Computed values

crystal  space group  system  functional  remark  result
ordered Ge0.25Si0.75  #115  substitutional Ni impurity at the Si site, ordered alloy, 4-fold Si-coordinated 1c site, mean host bond length 2.36 Å  HSE06  a charge may not be stable; this method missed its lab check  most positive stable charge 1 e
wurtzite-type ZnO with sodium substituted on 8.33% and scandium on 8.33% of the cation sites  -  relaxed lattice parameters and positions (zero stress), one Zn40Na4Sc4O48 SQS, no configurational averaging  r²SCAN+rVV10  this method missed its lab check  optical dielectric constant normal to the c-axis 4.10; out-of-plane optical dielectric constant (parallel to c) 4.15
amorphous In-Ga-Zn oxide (In:Ga:Zn = 1:1:2)  -  H atom (neighbours Zn at 1.69 Å (which has 3 O), Zn at 1.75 Å (4 O); nearest O at 2.57 and 2.82 Å) at an O vacancy with one H 4.7 Å away (charge 0; as H on metal; the missing O was bonded to 1 In and 2 Zn; the metals nearest to the vacant site are In at 1.6 Å, Zn at 2.2 Å, Zn at 2.4 Å, Zn at 3.1 Å and Ga at 3.4 Å)  r²SCAN  not checked against measurements; a learned potential made the glass; it may ionize in a larger cell; this form is never the stable one in HSE06  one-third of the trace of the ¹H hyperfine tensor 14.3 MHz; principal ¹H hyperfine coupling constant of least magnitude 13.5 MHz; intermediate-magnitude principal value of the ¹H hyperfine tensor 14.0 MHz; ¹H hyperfine coupling tensor principal component (largest in magnitude) 15.4 MHz
beta-trisilicon tetranitride  -  Si-on-N antisite defect adjacent to a substitutional Ti impurity at the Si site, charge 0, spin 1/2, on the N site with 3 Si at a mean 1.73 Å, about Cs symmetry, nucleus: Si with 3 N at 1.78 to 1.79 Å, 2.5 Å from the atom with the most spin  PBEsol on HSE06 geometries  -  net spin within the atom's Voronoi cell -0.014 electrons
InAlP2 (P-4m2) doped with cadmium to 3.4×10²⁰ cm⁻³ (3.12% of the aluminum sites)  -  long-range-ordered alloy, regularly spaced neutral dopants, constrained to the pristine r2SCAN cell, no SO coupling  r²SCAN  the same calculation in HSE06 missed its lab check  m_opt,c of the pristine host under rigid-band hole doping to the same carrier concentration 0.715 m_e; optical mass m*_opt normal to c (undoped host, rigid bands, same hole concentration) 0.541 m_e
cubic diindium trioxide  -  substitutional Mg impurity at the In site adjacent to a substitutional Zn impurity at the In site, charge -1, spin 1/2, on the In site with 6 O at a mean 2.18 Å and the In site with 6 O at a mean 2.19 Å, about C1 symmetry, nucleus: In with 6 O at 2.14 to 2.26 Å, 2.26 Å from the atom with the most spin  DD-PBE0 on HSE06 geometries  this charge is never the stable one; the isotropic part lacks core polarization  isotropic hyperfine coupling constant a_iso for ¹¹⁵In -57.3 MHz; ¹¹⁵In dipolar hyperfine coupling T (A∥ = A_iso + 2T) -2.47 MHz
the aqueous cleavage of the Si-Ge bond of Si(OH)-Ge at a corner of a ten-atom cage cut from silicon and capped with H, as on a (111) face, with Si elsewhere (a cluster model of SiGe) by OH⁻  -  3 further explicit waters, etchant at 1 mol/L, direct path with no adduct  ωB97M-V/SMD//B3LYP-D4  this method missed its lab check  electronic energy of the reactant complex relative to the isolated reactants -84.4 kJ/mol; electronic energy of the first transition state relative to the separated reactants (Si-O forms, Si-Ge breaks and H transfer) -32.4 kJ/mol; electronic energy of the reaction intermediate (bond broken, new group bound to the centre) relative to the isolated reactants -89.8 kJ/mol; ΔE_elec of the H-transfer transition state TS2 vs. separated reactants -47.8 kJ/mol; product complex (PC) electronic energy relative to infinitely separated reactants -129.5 kJ/mol
amorphous InGaZnO4 (cooled at 270 K/ps)  -  In atom (bonded to 6 O; 3.38 Å from the defect) at interstitial H (charge +1; as a hydroxyl; nearest metals Ga at 2.4 Å, Zn at 2.5 Å, Ga at 3.2 Å, Ga at 3.3 Å and In at 3.4 Å)  r²SCAN  not checked against measurements; a learned potential made the glass; without the cell's charged background, about 0.2 eV higher per unit of positive charge; with the core hole its sign may differ  initial-state contribution to the In 1s binding energy shift from the average over In atoms in the defect-free film -0.07 eV; initial-state ΔBE(In 1s) vs. the same atom without the defect 0.02 eV